DFT results

1. TiRuRhZn (P4mm), (110) surface, 8.6 Å film: TM computed band gap 0.00 eV